DFT results

Compound	Space group	System	Method	Remark	Result
AlB2-type hafnium diboride	P6/mmm, hexagonal	-	r²SCAN+SOC	The undoped crystal's own electrons and holes change the coefficient by 10 μV/K or more up to 10²¹ per cm³ at 300 K, up to 10²¹ at 600 K and up to 10²¹ at 900 K, and the second set's often at heavier doping and lower temperature too. Those values, of which some even have their sign reversed, hang on the overlap, and on giving electrons and holes the same relaxation time. r2SCAN can close a real gap. HSE06 gives these bands no gap	carrier concentration n = p in the undoped material at room temperature 1.4e+21 per cm³; carrier concentration n = p in the undoped material at 600 K 1.4e+21 per cm³; carrier concentration n = p in the undoped material at 900 K 1.4e+21 per cm³
In4As3P	Pmm2	holes	HSE06+SOC	-	600 K Seebeck coefficient when doped to 1e+18 carriers per cubic centimeter 554 μV/K; 600 K Seebeck coefficient when doped to 1e+19 carriers per cubic centimeter 363 μV/K; 600 K Seebeck coefficient when doped to 1e+20 carriers per cubic centimeter 188 μV/K; 600 K Seebeck coefficient when doped to 1e+21 carriers per cubic centimeter 71 μV/K
alpha-lithium iodate	-	-	r²SCAN	-	powder d_eff 7.77 pm/V; largest nonlinear optical coefficient d with fundamental and second harmonic polarised in the same direction 9.34 pm/V; Miller δ 0.537 pm/V
Ca₂TaWN₅	Cmc2₁, orthorhombic	-	r²SCAN	-	powder d_eff 11.9 pm/V; largest nonlinear optical coefficient d with fundamental and second harmonic polarised in the same direction 19.9 pm/V; Miller δ 0.056 pm/V
gadolinium pyrosilicate (Gd₂Si₂O₇)	P2₁/c, monoclinic	-	HSE	-	electronic dielectric constant 3.35; RI 1.83; double refraction 0.029; below-gap reflectance 0.086; electronic polarisability 13.7 Å³ per formula unit
AgAlGeSe4	I-4	at 300 K	r²SCAN+rVV10	-	third-order force as a percentage of the second-order force for classical thermal displacements 19; percentage contribution of four-phonon processes to the scattering of heat-carrying phonons 16; off-diagonal contribution to lattice thermal conductivity in percent 4
ZnGaAlTe₂Se₂	P1, triclinic	-	r²SCAN+SOC	-	intrinsic σ/τ at 900 K 7.8e-05 ×10¹⁸ per Ω m s
Co₃SnGe₂	P6/mmm, hexagonal	-	r²SCAN	-	intraband plasma frequency Ω_p 5.1 eV; Fermi-surface rms of the electron group velocity 0.66 ×10⁶ m/s; N(E_F) for both spins 0.32 per eV per atom; electron–phonon coupling constant λ 0.25; electron-phonon coupling parameter for transport 0.21; phonon energy ħω where cumulative λ_tr(ω) reaches λ_tr/2 15 meV
BiTeSe	C2/m, monoclinic	hole carriers	HSE06+SOC	-	peak thermoelectric power factor per relaxation time at room temperature 20 ×10¹⁰ W/(m K² s); peak thermoelectric power factor per relaxation time at 600 K 48 ×10¹⁰ W/(m K² s); peak thermoelectric power factor per relaxation time at 900 K 70 ×10¹⁰ W/(m K² s)
CaMgP2O7	P-1	-	r²SCAN	-	mean atomic volume 11.5 Å³/atom
Ba₆SrZr(BO₃)₆	R3̄, rhombohedral	at T = 600 K	r²SCAN	-	median heat-carrier MFP 10 nm; median phonon group velocity (heat-carrying modes) 2.3 km/s; κ-weighted median phonon relaxation time 3.9 ps
BaGaSb	P3m1, trigonal	-	r²SCAN+rVV10	without LO-TO splitting	maximum zone-center phonon frequency (no LO-TO splitting) 166 1/cm